Calculated properties

compound, symmetry, case, functional, remark, result
VCa5O6, C2/m, -2% axial strain in the [010] direction, PBEsol+SOC, not the ground state, maximum local spin moment 2.445 μ_B; largest single-atom μ_orb (magnitude) 0.038 μ_B
alpha-O, C2/m, at 3 GPa, LDA, -, maximum local spin moment 1.000 μ_B